{"compound": "TaNi2", "space_group": "I4/mmm", "system": "Ti substituting for Ta, 20% Ti", "method": "PBEsol", "unit-cell parameter a [Å]": 3.119, "c [Å]": 7.785, "mean dopant–neighbour distance over the 10 closest atoms [Å]": 2.554, "per-atom volume change ΔV/V0 [%]": -1.143}